{"compound": "ordered Cs0.5Rb0.5NbN2", "space_group": "F-43m", "method": "HSEsol", "remark": "doubtful", "harmonic average of the effective mass of holes over crystal directions [m₀]": 0.474}
{"compound": "Ba4BiI5", "space_group": "Immm", "method": "DFT (PBEsol)", "harmonic average of the effective mass of holes over crystal directions [m₀]": 0.504, "arithmetic mean of the Voigt and Reuss shear moduli [GPa]": 9.04, "E_VRH [GPa]": 23.18, "νH": 0.283, "polycrystalline longitudinal sound velocity [km/s]": 2.465}
{"compound": "MgCu2SiSSe3", "space_group": "Cm", "method": "DFT (PBEsol)", "harmonic average of the effective mass of holes over crystal directions [m₀]": 0.387, "arithmetic mean of the Voigt and Reuss shear moduli [GPa]": 25.26, "E_VRH [GPa]": 67.82, "νH": 0.343, "polycrystalline longitudinal sound velocity [km/s]": 4.847}
{"compound": "In2Ga4Te5Se", "space_group": "Cm", "system": "sheet, 2 layers", "method": "r²SCAN+D3(BJ)+SOC", "harmonic average of the effective mass of holes over crystal directions [m₀]": 0.443}
{"compound": "LuScC3N6", "space_group": "R3", "method": "DFT (PBEsol)", "harmonic average of the effective mass of holes over crystal directions [m₀]": 1.008, "arithmetic mean of the Voigt and Reuss shear moduli [GPa]": 28.46, "E_VRH [GPa]": 76.26, "highest Γ-point phonon frequency of the simulation cell [cm⁻¹]": 2090, "ΔE_mix vs. R32 Lu2C3N6 and R32 Sc2C3N6 [meV atom⁻¹]": 0.568, "νH": 0.340}
{"compound": "CaTlSCl", "space_group": "R3m", "method": "rev-vdW-DF2", "harmonic average of the effective mass of holes over crystal directions [m₀]": 0.678}
{"compound": "ordered Ga0.5Al0.5P0.25Sb0.75", "space_group": "Pmm2", "method": "GAM", "remark": "doubtful: the gap is so narrow that the bands may be inverted", "harmonic average of the effective mass of holes over crystal directions [m₀]": 0.075}
{"compound": "Ca6SeTe5", "space_group": "C2/m", "method": "GLLB-SC", "harmonic average of the effective mass of holes over crystal directions [m₀]": 0.412}
{"compound": "ordered Hg0.5Zn0.5O", "space_group": "R-3m", "method": "hybrid DFT (HSE06)", "remark": "doubtful", "harmonic average of the effective mass of holes over crystal directions [m₀]": 1.196}
{"compound": "CaMg2P2O8", "space_group": "P-3", "method": "AM05", "remark": "doubtful", "harmonic average of the effective mass of holes over crystal directions [m₀]": 4.066}
{"compound": "Ga2AlN2P", "space_group": "Imm2", "method": "GAM", "harmonic average of the effective mass of holes over crystal directions [m₀]": 0.483}
{"compound": "AgNCS", "space_group": "P2_1/m", "method": "rev-vdW-DF2", "remark": "doubtful", "harmonic average of the effective mass of holes over crystal directions [m₀]": 0.690}
{"compound": "VNICl3", "space_group": "P-1", "method": "r²SCAN+D3(BJ)", "remark": "doubtful", "harmonic average of the effective mass of holes over crystal directions [m₀]": 1.925}
{"compound": "Cu2CdSiS4", "space_group": "I-42m", "method": "DFT (r2SCAN)", "harmonic average of the effective mass of holes over crystal directions [m₀]": 0.620}
{"compound": "Sn3PtS8", "space_group": "P-3m1", "method": "r²SCAN+D3(BJ)", "harmonic average of the effective mass of holes over crystal directions [m₀]": 0.636, "ΔE_mix vs. P-3m1 SnS2 and P-3m1 PtS2 [meV atom⁻¹]": -13.65}
{"compound": "ordered In0.5Ga0.5Te0.5S0.5", "space_group": "Pm", "method": "r²SCAN+D3(BJ)", "harmonic average of the effective mass of holes over crystal directions [m₀]": 0.356, "arithmetic mean of the Voigt and Reuss shear moduli [GPa]": 16.39, "E_VRH [GPa]": 41.28, "ΔE_mix vs. R3m Ga2TeS and R3m In2TeS [meV atom⁻¹]": 13.60, "νH": 0.259}
{"compound": "Pb2SO5", "space_group": "C2/m", "method": "DFT (PBEsol)", "remark": "doubtful", "harmonic average of the effective mass of holes over crystal directions [m₀]": 1.775}
{"compound": "RbAgS3", "space_group": "C2/c", "method": "r²SCAN+SOC", "harmonic average of the effective mass of holes over crystal directions [m₀]": 2.491}
{"compound": "Li3BiO4", "space_group": "I-43m", "method": "DFT (PBEsol)", "remark": "doubtful", "harmonic average of the effective mass of holes over crystal directions [m₀]": 2.281}
{"compound": "ordered Hg0.25Mg0.125Cd0.625Te", "space_group": "Pm", "method": "HLE16", "harmonic average of the effective mass of holes over crystal directions [m₀]": 0.270}
{"compound": "GdYSc2O6", "space_group": "Pmn2_1", "method": "HISS", "harmonic average of the effective mass of holes over crystal directions [m₀]": 0.974, "arithmetic mean of the Voigt and Reuss shear moduli [GPa]": 94.81, "E_VRH [GPa]": 243.1, "highest Γ-point phonon frequency of the simulation cell [cm⁻¹]": 689.9, "largest on-site spin moment [Bohr magnetons]": 6.925, "ΔE_mix vs. Pnma GdScO3 and Pnma YScO3 [meV atom⁻¹]": 0.594}
{"compound": "Rb2PdCl3I", "space_group": "Amm2", "method": "DFT (PBEsol)", "remark": "doubtful", "harmonic average of the effective mass of holes over crystal directions [m₀]": 1.907}
{"compound": "K3ScH2F4", "space_group": "C2/m", "method": "DFT (r2SCAN)", "remark": "doubtful", "harmonic average of the effective mass of holes over crystal directions [m₀]": 2.021}
{"compound": "Mg4N2HF", "space_group": "Imma", "method": "mBJ", "remark": "doubtful", "harmonic average of the effective mass of holes over crystal directions [m₀]": 1.132}
{"compound": "PbAt2", "space_group": "P6_3mc", "method": "r²SCAN+rVV10", "harmonic average of the effective mass of holes over crystal directions [m₀]": 0.546}
{"compound": "ScGaAlP3", "space_group": "C222", "method": "r²SCAN+rVV10", "remark": "doubtful", "harmonic average of the effective mass of holes over crystal directions [m₀]": 0.721}
{"compound": "Sn6B3O9BrCl2", "space_group": "R3", "method": "MGGAC", "harmonic average of the effective mass of holes over crystal directions [m₀]": 1.003}
{"compound": "TaOI2", "space_group": "C2/m", "method": "DFT-LDA", "remark": "doubtful", "harmonic average of the effective mass of holes over crystal directions [m₀]": 1.280}
{"compound": "Sb4ScBi3Se6Te6", "space_group": "Pm", "method": "rev-vdW-DF2", "harmonic average of the effective mass of holes over crystal directions [m₀]": 0.238, "ΔE_mix vs. R3m Sb2Sc2Se3Te3 and R3m Sb2Bi2Se3Te3 [meV atom⁻¹]": 9.699}
{"compound": "Ba3SiO5", "space_group": "P-43m", "method": "DFT (r2SCAN)", "remark": "doubtful", "harmonic average of the effective mass of holes over crystal directions [m₀]": 1.034}
{"compound": "Au3Al3Se5S", "space_group": "Cm", "method": "r²SCAN+SOC", "remark": "doubtful", "harmonic average of the effective mass of holes over crystal directions [m₀]": 0.549}
{"compound": "Ba2MgS2I2", "space_group": "I4/mmm", "method": "vdW-DF3-opt1", "harmonic average of the effective mass of holes over crystal directions [m₀]": 0.885}